At the r2SCAN with HSE06's opening level, amorphous SiO2/predominantly crystalline HfO2 with an oxide layer of 75% tin and 25% germanium (remark: a learned potential made the glass) shows a calculated slab gap of 3.739 eV.

According to r2SCAN with HSE06's opening, amorphous SiO2/predominantly crystalline HfO2 with an oxide layer of 75% titanium and 25% strontium (remark: a learned potential made the glass) has a calculated slab gap of 4.194 eV.

At the r2SCAN with HSE06's opening level, amorphous SiO2/predominantly crystalline HfO2 with an oxide layer of 50% cerium and 50% tellurium (remark: a learned potential made the glass) shows a calculated slab gap of 2.712 eV.

According to r2SCAN with HSE06's opening, amorphous SiO2/predominantly crystalline HfO2 with an oxide layer of 75% titanium and 25% europium (remark: a learned potential made the glass; 4f levels left out) has a calculated slab gap of 4.167 eV.

According to r2SCAN with HSE06's opening, amorphous SiO2/largely crystalline HfO2 with an oxide layer of 75% Be and 25% In (remark: a learned potential made the glass) has a calculated slab gap of 4.577 eV.

According to r2SCAN with HSE06's opening, amorphous SiO2/largely crystalline HfO2 with an oxide layer of 50% B and 50% Mo (remark: a learned potential made the glass) has a calculated slab gap of 3.243 eV.

According to r2SCAN with HSE06's opening, amorphous SiO2/predominantly crystalline HfO2 with an oxide layer of 50% magnesium and 50% zirconium (remark: a learned potential made the glass) has a calculated slab gap of 5.022 eV.

At the r2SCAN with HSE06's opening level, amorphous SiO2/largely crystalline HfO2 with an oxide layer of Ho (remark: a learned potential made the glass; 4f levels left out) shows a calculated slab gap of 4.999 eV.

According to r2SCAN with HSE06's opening, amorphous SiO2/predominantly crystalline HfO2 with an oxide layer of 75% yttrium and 25% lutetium (remark: a learned potential made the glass) has a calculated slab gap of 4.925 eV.

At the r2SCAN with HSE06's opening level, amorphous SiO2/largely crystalline HfO2 with an oxide layer of 50% Dy and 50% Sr (remark: a learned potential made the glass; 4f levels left out) shows a calculated slab gap of 4.834 eV.

At the r2SCAN with HSE06's opening level, amorphous SiO2/predominantly crystalline HfO2 with an oxide layer of 75% actinium and 25% gallium (remark: a learned potential made the glass) shows a calculated slab gap of 4.825 eV.